Simulation summary

FE o-phase HfO2 (Pca2_1) containing clusters of adjacent substitutional Y atoms (12.5% of cations) and compensating O vacancies (3.12% of O sites) (stress-free, Hf28Y4O62 cell) was studied in HSE06 (remark: not checked against measurements), where its lattice constant a equals 5.245 Å, its lattice constant b equals 5.079 Å and its lattice constant c equals 5.117 Å. zb-AlN:Ga with Ga on 33.3% of cation sites (stress-free, one quasi-random Al32Ga16N48 cell) was studied in LDA, where its lattice constant a equals 4.380 Å.